{"formula": "GaN(0001) with three OH and one H2O per four outermost Ga atoms, one on each", "case": "C atom (in C6H8N, which has no bond to the surface; bonded to 2 C and N) of reacted aniline (turned into C6H8N (with H from the slab, with no bond to the surface)), θ = 0.95 nm⁻²", "xc": "r²SCAN ΔSCF on r²SCAN+rVV10 geometries", "remark": "its lab check passed, but had no case like this; the slab has an unscreened polarization field; the surface is metastable, as it has a lower form; the slab's own field lowers the top's lines by roughly 0.2 eV against the substrate's; other products may be lower", "EB(C 1s) (adsorbate-free surface E_vac = 0, calibrated to one experimental line) [eV]": 291.25}
{"formula": "amorphous mixed oxide of indium, gallium and zinc in the atomic proportions 4:1:1", "case": "O atom (bonded to 2 Ga and 1 Zn; 4.00 Å from the defect) at an O vacancy (charge +2; the missing O was bonded to 2 In, 1 Ga and 1 Zn; nearest metals Zn at 2.2 Å, Ga at 2.3 Å, In at 2.5 Å, In at 2.5 Å and Ga at 3.2 Å)", "xc": "r²SCAN", "remark": "such values missed their lab check; a learned potential made the glass; includes a lasting rearrangement of the glass", "¹⁷O quadrupolar coupling constant C_Q [MHz]": 5.01, "asymmetry parameter η of the electric field gradient tensor": 0.79}
{"formula": "rutile SnO2", "case": "Ag replacing Sn, charge 0, spin 1/2, about C2h symmetry, nucleus: Sn with 6 O at 2.05 to 2.09 Å, 3.71 Å from the atom with the most spin, mean of 2 alike", "xc": "DD-PBE0 on HSE06 geometries", "spin density integrated over the atom's Voronoi cell [electrons]": 0.000}
{"formula": "amorphous mixed oxide of indium, gallium and zinc in the atomic proportions 3:1:1", "case": "O atom (neighbours Zn at 2.09 Å (which has 4 O), In at 2.19 Å (5 O), In at 2.25 Å (5 O), In at 2.31 Å (4 O); 2.42 Å from the defect) at an O vacancy holding one H (charge -1; as H on metal; the missing O was bonded to 2 In and 2 Zn; nearest metals Zn at 1.8 Å, Zn at 1.9 Å, In at 2.1 Å, In at 2.6 Å and Zn at 3.7 Å)", "xc": "r²SCAN", "remark": "such values missed their lab check; a learned potential made the glass; it may ionize in a larger cell; metals trap two of the electrons, and in HSE06 such forms are almost never as stable as charge +1", "¹⁷O quadrupolar coupling constant C_Q [MHz]": -1.15, "asymmetry parameter η of the electric field gradient tensor": 0.72}